Calculated properties

When the reaction of Si(NH₂)(NHSiH₃)₃ with H₃PO₄ in aqueous solution to form NH₃ and Si(NHSiH₃)₃(OP(O)(OH)₂) (un-ionized molecules at 1 M in pure water, without explicit solvation) is calculated with DLPNO-CCSD(T)/CBS//B3LYP-D4 plus ωB97M-V/SMD solvation (remark: checked against only a few measurements), the Gibbs free energy of reaction at 25 °C is -38.8 kJ/mol.

When H₃PO₄ + Si(OH)₃(OAl(OH)₂(H₂O)) → P(O)(OH)₂(OAl(OH)₂(H₂O)) + Si(OH)₄ (in aqueous solution) (un-ionized molecules at 1 M in pure water, without explicit solvation) is calculated with r²SCAN-D4/SMD//B3LYP-D4 (remark: checked against only a few measurements), the Gibbs free energy of reaction at 25 °C is -21.8 kJ/mol.

When the aqueous reaction SiF2(SiH3)2 + HOCl → HCl + SiF2(SiH3)(OSiH3) (undissociated molecules at 1 mol/L in pure water, no explicit solvent) is calculated with LC-ωPBE-D3(BJ)/SMD//B3LYP-D4 (remark: checked against only a few measurements), the Gibbs free energy of reaction at 25 °C is -458.1 kJ/mol.

We ran PBE0-D3(BJ)/SMD//B3LYP-D4 on the reaction producing AlBr(OH)₂(H₂O) plus Al(OH)₃(H₂O) from Al(OH)₂(OAl(OH)₂(H₂O))(H₂O) and HBr in aqueous medium (un-ionized molecules at 1 M in pure water, without explicit solvation) (remark: checked against only a few measurements) and found that its Gibbs free energy of reaction at 25 °C is 1.1 kJ/mol.

When the aqueous substitution reaction between H₂SO₄ and Ti(OH)₃(OTi(OH)₃) yielding Ti(OH)₃(OS(O)₂(OH)) and Ti(OH)₄ (un-ionized molecules at 1 M in pure water, without explicit solvation) is calculated with r²SCAN-D4/SMD//B3LYP-D4 (remark: checked against only a few measurements), the Gibbs free energy of reaction at 25 °C is -6.3 kJ/mol.

We ran ωB97M-V/C-PCM//B3LYP-D4 on the conversion of H₂O₂ + Zr(OH)₃(OZr(OH)₃) to Zr(OH)₃(OOH) + Zr(OH)₄ in water (un-ionized molecules at 1 M in pure water, without explicit solvation) (remark: checked against only a few measurements) and found that its Gibbs free energy of reaction at 25 °C is -3.9 kJ/mol.